Task: estimate the transition-state theory with Eckart tunneling on CCSD(T)//ωB97X-D3(BJ) result for the gas-phase addition of BCl3 to MoO2Cl2 to form MoO(BCl2O)Cl3 (remark: not checked against measurements; part of the path wasn't followed, so the barrier may be higher; may be far slower at low pressure; its basis overbinds saddles with such heavy atoms, so the barrier is probably too low).
Answer: log10 of the high-pressure-limit rate constant (cm³ molecule⁻¹ s⁻¹) at 100 °C -17.2, log10 of the high-pressure-limit rate constant (cm³ molecule⁻¹ s⁻¹) at 200 °C -16.8, log10 of the high-pressure-limit rate constant (cm³ molecule⁻¹ s⁻¹) at 300 °C -16.5 and log10 of the high-pressure-limit rate constant (cm³ molecule⁻¹ s⁻¹) at 400 °C -16.2

Task: estimate the transition-state theory with Eckart tunneling on PW6B95-D3(BJ)//ωB97X-D3(BJ) result for the homogeneous gas reaction Si2H6 + H → SiH3SiH2 + H2 (abstraction by H).
Answer: log10 of the high-pressure-limit rate constant (cm³ molecule⁻¹ s⁻¹) at 100 °C -10.5, log10 of the high-pressure-limit rate constant (cm³ molecule⁻¹ s⁻¹) at 200 °C -10.3, log10 of the high-pressure-limit rate constant (cm³ molecule⁻¹ s⁻¹) at 300 °C -10.1 and log10 of the high-pressure-limit rate constant (cm³ molecule⁻¹ s⁻¹) at 400 °C -10.0

Q: What does transition-state theory with Eckart tunneling on r²SCAN-D4//ωB97X-D3(BJ) give for the gas-phase ligand exchange Rh(hfac)(CO)2 + Al(CH3)3 → Rh(CH3)(CO)2 + Al(hfac)(CH3)2 (hfac: hexafluoroacetylacetonate) (remark: not checked against measurements; one step's saddle wasn't found in DFT; overstated, as the saddle lies below the reactants)?
A: The log10 of the high-pressure-limit rate constant (cm³ molecule⁻¹ s⁻¹) at 100 °C is -13.7, the log10 of the high-pressure-limit rate constant (cm³ molecule⁻¹ s⁻¹) at 200 °C is -14.1, the log10 of the high-pressure-limit rate constant (cm³ molecule⁻¹ s⁻¹) at 300 °C is -14.3 and the log10 of the high-pressure-limit rate constant (cm³ molecule⁻¹ s⁻¹) at 400 °C is -14.3.

Task: estimate the transition-state theory with Eckart tunneling on r²SCAN-D4//ωB97X-D3(BJ) result for the gas-phase oxidative addition Mo(CH2CHCH2)Cp(CO) + H2O → MoH(CH2CHCH2)Cp(OH)(CO) (remark: the same calculation in ωB97M-V missed its lab check on rates; part of the path wasn't followed, so the barrier may be higher; may be far slower at low pressure).
Answer: log10 of the high-pressure-limit rate constant (cm³ molecule⁻¹ s⁻¹) at 100 °C -14.6, log10 of the high-pressure-limit rate constant (cm³ molecule⁻¹ s⁻¹) at 200 °C -14.5, log10 of the high-pressure-limit rate constant (cm³ molecule⁻¹ s⁻¹) at 300 °C -14.3 and log10 of the high-pressure-limit rate constant (cm³ molecule⁻¹ s⁻¹) at 400 °C -14.2